Simulation summary

compound & space group & system & method & remark & result & measured \\
\hline
Ga$_2$Al$_5$Bi$_7$ & R3m & - & r2SCAN & - & atomic volume 32.2 A^3/atom & - \\
TiCu$_2$Ga$_5$ & I4/mmm & - & LDA & - & density of states within about 0.2 eV of the Fermi energy 0.309 states/eV per atom & - \\
AuAg & Pm-3m & - & SCAN+rVV10 & - & formation energy from the elements -0.04 eV/atom & Ag0.5Au0.5 (alloy, Fm-3m): formation enthalpy = -0.95 kcal/mol (solid solution) \\
Y$_8$C$_2$BiPb$_3$ & Amm2 & - & r2SCAN & - & a 6.823 Å; lattice parameter b 6.822 Å; lattice parameter c 16.00 Å; mass density 6.984 g/cm3; mean NN distance 2.665 Å; shortest Bi nearest-neighbour distance 3.212 Å & - \\
Sc2Te3 & R-3c & - & r2SCAN+rVV10 & doubtful: it includes the strain energy of another functional's geometry & formation energy from the elements -1.41 eV/atom & - \\
ordered GaP$_{0.5}$As$_{0.5}$ & P4/mmm & - & r2SCAN+D3(BJ) & - & formation energy from the elements -0.06 eV/atom & - \\
Cd$_3$Be$_2$Se$_4$Te & Imm2 & - & PBEsol & - & CBM effective mass 0.12 m0 & - \\
Ti$_4$FeCu$_3$ & P4/mmm & - & LDA & doubtful: it includes the strain energy of another functional's geometry & formation energy from the elements -0.13 eV/atom & - \\
Mo$_3$Pt$_4$Co & Cmm2 & - & PBEsol & - & computed VBM–CBM gap 0.00 eV & - \\
MnZn$_{12}$ & Im$\bar{3}$ & - & PBEsol & without LO-TO splitting & ω$_{max}$(Γ) 243 cm⁻¹ & - \\
Y2FeCoGe4 & C2, monoclinic & +2.25% biaxial strain in the (001) plane & PBEsol & - & density of states within about 0.4 eV of the Fermi energy 0.729 states/eV per atom; E(ε) − E(0) 8.226 meV/atom; ⟨σ$_∥$⟩ (tension positive) 3.427 GPa & - \\
YMoN$_2$ & R$\bar{3}$m & - & SCAN+rVV10 & - & density of states within about 0.2 eV of the Fermi energy 0.393 states/eV per atom; average band velocity magnitude at E$_F$ 4.230 10⁵ m/s & - \\
Mg$_4$PdZn$_2$ & R$\bar{3}$m & - & PET-OMat-S (machine-learned potential) & - & lowest ω$_{opt}$(Γ) (< 0 if imaginary) 75.22 cm⁻¹ & - \\
In$_5$AlP$_5$Sb & Pmm2 & +1% axial strain in the [100] direction & r2SCAN & - & a 4.240 Å; lattice parameter b 4.198 Å; lattice parameter c 17.70 Å; mass density 4.627 g/cm3; mean NN distance 2.547 Å; shortest Al nearest-neighbour distance 2.426 Å & - \\
GdCo$_2$Ge$_2$ & I4/mmm & under +3% shear between [001] and [100] & r2SCAN & doubtful & density of states within about 0.4 eV of the Fermi energy 0.498 states/eV per atom; E(ε) − E(0) -2.315 meV/atom; tangential stress 2.907 GPa & - \\
MnFe2 & Fmmm & -0.8% biaxial strain in the (001) plane & r2SCAN & - & density of states within about 0.2 eV of the Fermi energy 0.793 states/eV per atom; average band velocity magnitude at E$_F$ 3.617 10⁵ m/s; spin polarization around the Fermi energy 48.53 %; largest local spin magnetic moment μ$_{spin}$ 2.398 Bohr magnetons & - \\
CdHgZnSe$_3$ & P3m1 & - & Stillinger-Weber (force field) & - & G$_H$ 25.53 GPa; polycrystalline Young's modulus (Hill) 66.70 GPa; C$_{11}$ 100.7 GPa; C$_{12}$ 42.25 GPa; C$_{13}$ 35.82 GPa; C$_{33}$ 89.09 GPa & - \\
Sn$_2$PSe$_2$ & R$\bar{3}$m & +0.8% axial strain in the [11$\bar{2}$0] direction & rev-vdW-DF2 & - & atomic volume 24.6 A^3/atom & - \\
HfCu5Au4 & C2/m & - & SevenNet-0 (machine-learned potential) & - & atomic volume 15.4 A^3/atom & - \\
TaNbI6Br2 & C2 & +0.75% uniaxial strain along [010] & r2SCAN+D3(BJ) & - & computed direct band gap 0.591 eV & - \\
tribarium silicate (Ba$_3$SiO$_5$) & I4/mcm & - & PBEsol & - & computed VBM–CBM gap 3.36 eV & - \\
scandium tribromide (ScBr$_3$) & P6$_3$/m & - & PBEsol & - & C$_{13}$ 4.64 GPa; C$_{33}$ 98.88 GPa; C$_{44}$ 5.49 GPa; Poisson's ratio (Hill) 0.216 & - \\
C$_4$H$_4$Cl$_2$HgN$_2$ & C2/c & - & HSE06+D3(BJ) & - & bulk modulus B$_0$ 15 GPa & - \\
Hf2Pd2SiGe3 & Amm2 & - & PBEsol & - & formation energy from the elements -0.49 eV/atom & - \\